Simulation summary

Task: estimate the MACE-MPA-0 (machine-learned potential) result for Se substituting for Br in TiOBr (Pmmn) (1 in 8) (remark: doubtful: it includes the strain energy of another functional's geometry).
Answer: energy of substitution 0.64 eV

Task: estimate the r²SCAN result for a Sb-for-Nb substitution (Sb_Nb) (site 2 of 2) in monoclinic Nb₃Ca₂O₈ (C2/m, #12) (1 of 6 replaced) (remark: doubtful).
Answer: energy of substitution 4.29 eV

Task: estimate the GGA-PBEsol result for an O-for-B substitution (O_B) (7-fold site) in hexagonal FeB₄ (P6₃/mmc, #194) (1 of 32 replaced).
Answer: energy of substitution 1.67 eV

Q: What does SevenNet-0 (machine-learned potential) give for a Se-for-S substitution (Se_S) in rhombohedral Ca₂SCl₂ (R3̄m, #166) (1 of 7 replaced) (remark: doubtful: it includes the strain energy of another functional's geometry)?
A: The energy of substitution is 0.30 eV.